DFT results

compound  symmetry  case  functional  result
KYBe4N4  I4/mcm, no. 140  -  r2SCAN+rVV10  bulk modulus 96 GPa
Nb2Ni9Zn  P-3m1, no. 164  -  GGA-PBEsol  V/N 11.6 Å³/atom
Li6MgPb2  P3m1, no. 156  NSP calculation  r²SCAN  heat of formation -0.36 eV atom⁻¹
Li2CdSn  F-43m, no. 216  -  r²SCAN  V/N 19.4 Å³/atom
LiCu2Sn  P63/mmc  -  r²SCAN  calculated band gap 0.00 eV
Pt6BeAl  Fm-3m  -  r²SCAN  heat of formation -0.49 eV atom⁻¹
PbTaO4  C2/c, no. 15  -  r2SCAN+rVV10  theoretical density 9.29 g/cm³; ΔE vs. competing phases 15 meV atom⁻¹; energy of cohesion 6.16 eV atom⁻¹
Gd2CuO4  Cmce  -  r²SCAN  bulk modulus 133 GPa
Cd2MnBr6  P-31m, no. 162  -  r2SCAN+rVV10  net spin moment 0.00 μB per atom
ordered YSe1.5S0.5  Pc, no. 7  -  r²SCAN  theoretical density 5.49 g/cm³; ΔE vs. competing phases 54 meV atom⁻¹; energy of cohesion 4.97 eV atom⁻¹
Rb3PtH5  P4/mbm, no. 127  -  r²SCAN  net spin moment 0.00 μB per atom
CsCrWCl6  C2  -  r2SCAN+U  theoretical density 3.31 g/cm³; ΔE vs. competing phases 56 meV atom⁻¹